An O atom (bonded to 3 Ga; 3.87 Å from the defect) at interstitial H (charge +1; as a hydroxyl; nearest metals Ga at 2.5 Å, Zn at 2.6 Å, Zn at 2.9 Å, Zn at 2.9 Å and Zn at 3.0 Å) in Ga-Zn-O in the amorphous phase (Ga:Zn at. ratio 1:5) was studied in LAK on r2SCAN geometries (remark: such values missed their lab check; a learned potential made the glass), where its ¹⁷O QCC (C_Q) equals 5.69 MHz. Within DLPNO-CCSD(T)/CBS//B3LYP-D4 plus ωB97M-V/SMD solvation, the aqueous oxidation of the Si-Ge bond of SiH3-GeH3 (a cluster model of SiGe) by ClO⁻ (3 further explicit waters, etchant at 1 mol/L, an alternative to the lowest path found, multistep oxidation) (remark: this method missed its lab check; the vibrations don't confirm a saddle; only the oxidant's O transfer was searched, and its Cl transfer may be much faster; ωB97M-V's barriers for Ge and SiGe are far above those from measured etch rates) is found to have an overall free-energy barrier ΔG‡ (25 °C, largest climb from the reactants or any earlier minimum) of 60.9 kJ/mol. A lanthanum–oxygen defect pair (La_Al–Oᵢ) in corundum (alumina) (charge +1, spin 1/2, about C1 symmetry, nucleus: Al with 6 O at 1.77 to 1.96 Å, 1.78 Å from the atom with the most spin) was studied in DFT-HSE06, where its aluminum-27 nuclear quadrupole coupling eQV_zz/h equals -9.63 MHz, its η equals 0.25, its Voronoi atomic spin population ρ equals -0.004 electrons, its s-projected spin magnetization within the atom's PAW sphere equals -0.002 electrons and its net p-electron spin within the atom's projector augmented-wave sphere equals -0.003 electrons. Within rev-vdW-DF2, the band of the Si-O stretch of OH bonded to Si (mixed with the antisymmetric Si-O stretch of O bonded to two Si; the lower in wavenumber of 2 such; 2 modes per cell) at the reacting site after the step O-H* + O-SiMe2(NMe2)* → (O)2SiMe2* + HNMe2 (earlier: SiMe2(NMe2)2 binds at O-H and loses NMe2 as HNMe2) on SiO₂ (amorphous, surface OH: 4.1 nm⁻²) (1.5 nm² cell) (remark: not checked against measurements; one small patch, and a learned potential made the glass; the product may have lower forms) is found to have an IR intensity per cell from the dynamic dipole normal to the surface of 58 km/mol. one N atom on free-standing monolayer h-BN with a single B vacancy whose 3 rim atoms are replaced by O (at the transition state for passing through) was studied in HSE06-D3(BJ) on r2SCAN+rVV10 geometries (remark: the highest hop lies on one face, not in the crossing; the top is a crossing of two spin states, not a saddle; changing places with one of the sheet's atoms may be far easier), where its net magnetic moment equals 1 μ_B, its magnitude of the largest atomic moment opposing the main one, in its PAW sphere equals 0.20 μ_B, its maximum atomic magnetic moment, absolute value integrated over the PAW sphere equals 0.91 μ_B and its theoretical gap between the highest occupied and lowest unoccupied states at Γ for a sheet supercell of 71 atoms equals 1.92 eV. A Ga atom (bonded to 4 O; 3.93 Å from the defect) at interstitial H (charge +1; as a hydroxyl; nearest metals Ga at 2.3 Å, Zn at 2.5 Å, Ga at 2.7 Å, In at 2.7 Å and Ga at 3.0 Å) in amorphous In-Ga-Zn oxide (In:Ga:Zn = 3:2:1) was studied in HSE06 on r2SCAN geometries (remark: such values missed their lab check; a learned potential made the glass), where its quadrupole interaction constant C_Q of the ⁷¹Ga nucleus equals -18.7 MHz. Within DD-r2SCAN, copper incorporated on the silicon sublattice (CuSi) in sinoite (disilicon dinitride oxide) (net spin 4 μB at charge +1 and 3 μB at charge 0) is found to have a (0/1+) CTL above the VBM of 1.44 eV and a (0/1+) CTL below the CBM of 6.60 eV. Within DFT-r2SCAN, an O vacancy with added H near the interface of Al2SiO5 on GaN(0001) (0.8 Å into the amorphous Al2SiO5 from interface 1, the Ga face, (0001), of GaN against Al2SiO5) (remark: one site in one model; not checked against measurements) is found to have an energy gained by binding H, relative to interstitial H 2.8 Å into a-Al₂SiO₅, for EF at the GaN conduction-band edge of 0.86 eV. Within r2SCAN+rVV10, acetic acid adsorbed on hydroxylated monoclinic ZrO2(001), with 7.5 bridging OH per nm² (coverage 0.93 per nm², intact) (remark: at best metastable, as a reacted form is lower in r2SCAN+rVV10) is found to have an adsorbate net charge from Bader analysis of 0.00 e and an adsorption-induced change in vacuum level, ΔE_vac of -0.50 eV. Within HSE06 ΔSCF on r2SCAN geometries, Cl on Te's site next to a vacancy of Cd in zinc-blende CdTe (F-43m) (charge -1, atom: Te with 3 Cd at 2.77 to 2.79 Å, 2.5 Å from the defect) (remark: such values missed their lab check, which had only other elements) is found to have a Te 3d BE shift vs. pristine crystal of -0.76 eV. Within DFT-HSE06, an O vacancy with 2 N in place of 2 O beside it near the interface of orthorhombic Hf0.5Zr0.5O2(100) on amorphous SiO2 (0.7 Å into the orthorhombic Hf0.5Zr0.5O2 from interface 1) (remark: one site in one model; involves a charge at which two N have bonded as N2 or its anion; the defect moves or rebonds away from this site; includes a wider rearrangement of the stack; its depth differs with its charge; this method missed its lab check) is found to have a (+6/+4) charge transition level above the VBM of orthorhombic Hf₀.₅Zr₀.₅O₂ of 1.57 eV. The etch step (*Si)(*SiH)Si(OH)2 + H2O(g) → (*SiH)Si(OH)3 + *SiH (H2O breaking the Si-Si back bond; once the site has reacted with 1 H2O) on Si(110), with one H on each top Si atom (1.25 nm² cell) was studied in r2SCAN+rVV10 (remark: not checked against measurements), where its adsorption energy ΔE_ads of the unreacted species (more negative = more strongly bound) equals -0.51 eV and its ΔE_rxn from isolated reactants to product equals -1.62 eV. Within HSE06 at r2SCAN's lattice, a silicon–titanium defect pair (SiGa–TiGa) in β-gallium oxide (C2/m) (charge +1, at a 4-fold site of Ga and a 6-fold site of Ga, Cs symmetry, local vibrational mode: the highest of 4) (remark: its lab check passed, but had no case like this) is found to have a vibrational frequency in the harmonic approximation of 904 cm⁻¹. A surface Hf atom (bonded to 7 O, and to Cl of the adsorbate; 3.6 Å below the adsorbate-free surface's top heavy atom) beside intact adsorbed WCl6 on a-HfO₂ functionalized with OH at 6.7 groups/nm² (coverage 0.84 per nm²) was studied in PBEsol ΔSCF on r2SCAN+rVV10 geometries (remark: its lab check passed, but had no case like this; one small patch, and a learned potential made the glass; at best metastable, as a reacted form is lower; a bond of the surface opens; less sure for a transition metal in a compound), where its Hf 4f7/2 binding energy shift relative to the substrate peak equals 0.37 eV. Within DFT-r2SCAN, an O atom (bonded to 1 In, 1 Ga and 2 Zn; 3.92 Å from the defect) at an O vacancy with one H 4.3 Å away (charge +1; as H on metal; the missing O was bonded to 3 Ga and 1 Zn; the metals nearest to the vacant site are Ga at 2.1 Å, Zn at 2.2 Å, Ga at 2.4 Å, Ga at 2.5 Å and Ga at 3.1 Å) in underdense amorphous InGaZnO₄ of density 5.53 g/cm³ (remark: not checked against measurements; a learned potential made the glass; the structure isn't a minimum in HSE06; without the cell's charged background, about 0.2 eV higher per unit of positive charge; with the core hole its sign may differ) is found to have an O 1s binding energy shift without final-state effects, relative to the O average in the defect-free film of 0.48 eV and an O 1s binding energy shift without final-state effects, relative to the same atom in the absence of the defect of 0.40 eV. Within r2SCAN-D4//ωB97X-D3(BJ), the protonolysis reaction MoF₆ + CH₃C(O)OH → Mo(CH₃C(O)O)F₅ + HF in the gas phase (remark: the same calculation in ωB97M-V missed its lab check on transition metals' reaction enthalpies) is found to have a H(products) − H(reactants) at 298 K of 33.3 kJ/mol. La migration by the vacancy mechanism in TaC (Fm-3m) (on Ta's site, paired with a vacancy of Ta) was studied in RPBE on r2SCAN geometries (remark: not checked against measurements; activation energies built on it missed their lab check), where its activation energy for migration in three dimensions equals 4.72 eV and its energy of the highest solute–vacancy exchange transition state above the lowest-energy solute–vacancy pair equals 2.94 eV. Within rev-vdW-DF2//r2SCAN+rVV10, the reaction Cl* → Cl(g) (desorption of a radical) at a surface Ga atom on otherwise clean GaP(110) surface (a neighbouring P bears nothing, 1.25 nm² cell) (remark: not checked against measurements) is found to have a desorption energy (E_des) of 2.50 eV. An O atom (bonded to 1 In and 2 Zn; to 1 In and 3 Zn without the defect; 3.28 Å from the defect) at interstitial H (charge -1; as H on metal; nearest metals Zn at 1.7 Å, In at 1.9 Å, Zn at 2.9 Å, Zn at 3.4 Å and Ga at 3.5 Å) in amorphous In-Ga-Zn-O (In:Ga:Zn = 2:1:3) was studied in LAK on r2SCAN geometries (remark: such values missed their lab check; a learned potential made the glass; usually not the lowest form at this charge; includes a lasting rearrangement of the glass), where its ¹⁷O QCC (C_Q) equals 3.26 MHz. Within r2SCAN on HSE06 geometries, Hf on Mg's site in MgO (Fm-3m) (charge 0, spin 1, about C2h symmetry, nucleus: O with 5 Mg at 2.03 to 2.18 Å and 1 Hf at 2.21 Å, 2.21 Å from the atom with the most spin, mean of 2 alike) is found to have a ¹⁷O CQ of 0.44 MHz and a Voronoi atomic spin population ρ of 0.083 electrons. Within r2SCAN ΔSCF on r2SCAN+rVV10 geometries, an Al atom (bonded to 3 Cl, and to N of the surface) of intact adsorbed AlCl3 on TiN(111) with NH adsorbed at 100% of the lattice positions that the next N atoms would occupy (coverage 1.08 per nm²) (remark: not checked against measurements; an idealized termination; a bond of the surface opens) is found to have a shift in Al 2p3/2 core ionisation energy (binding energy plus adsorbate-free surface work function) relative to aluminum attached to 3 Cl in AlCl₃ gas of -5.62 eV, an aluminum 2p3/2 chemical shift (initial-state part, relative to aluminum bonded to 3 Cl in AlCl₃ vapour, after adding the work function of the surface without adsorbates) of -3.48 eV and a final-state (FS) term of the Al 2p3/2 CLS (ref. Al bound to 3 Cl in AlCl₃ gas, adsorbate-free surface WF added) of -2.14 eV. Within DFT-r2SCAN, the Si-decorated coherent Ir(111)/Ru(0001) interface (one solute atom per 0.77 nm², matched at 1:1 surface cells, rotated by 0°, Ru strained by 0.5% and 0.5%) (remark: not checked against measurements; an idealized interface, with no sites tried inside the Ru) is found to have an energy change on moving the solute from a substitutional site in bulk Ir to the most stable segregation site of 0.02 eV. The reaction Si-O + H2S → Si-SH + H-O of one molecule with one Si-O bond in La₂Si₂O₇ in non-crystalline form (at one 1.66 Å bond picked as typical, with the attacked Si bonded to 4 O, and the leaving O to 2 Si at an angle of 118° to the bond) was studied in r2SCAN on r2SCAN+rVV10 geometries (remark: barely checked against measurements; a learned potential made the glass; other bonds change too; probably about 0.2 eV too low, to judge by coupled cluster on molecules; the search is unsure in glasses with a metal; the highest of 2 saddles; a higher saddle may lie on the way), where its energy of the transition state with respect to the separated reactants (free molecule and glass) equals 2.84 eV. Within HSE06 on r2SCAN+rVV10 geometries, Al₀.₇₅Sc₀.₂₅N:Mg,Hf (8.33 and 8.33 cat%, respectively), layered hexagonal structure with the layers fixed flat (stress-free, one quasi-random Al28Sc12Hf4Mg4N48 cell) (remark: not checked against measurements) is found to have an energy above the wurtzite phase of 45.7 meV per formula unit.